DFT results

Calculations on a cadmium vacancy defect paired with a fluorine substitutional on tellurium in zinc blende cadmium telluride (space group No. 216) (charge state -1, Cs symmetry) with DFT-r2SCAN yield a mean distance from F to 2 Cd neighbours (for the defect's F, 64-site cell, one k-point) of 2.208 Å and a net spin moment of 0 μB.